DFT results

| formula | case | functional | remark | surface stress along the cell's 7.55 Å edge (positive if tensile) [N/m] | surface stress perpendicular to the cell's 7.55 Å edge (positive if tensile) [N/m] | magnitude of the shear surface stress along the cell's 7.55 Å edge [N/m] |
|---|---|---|---|---|---|---|
| freestanding anatase (I41/amd) TiO₂ (001) slab with 6 cation layers | 2×2 cell, with 2 × (O added as a peroxide) on each face per 57 Å² cell | r²SCAN+rVV10 | not checked against measurements | -1.21 | 3.18 | 0.00 |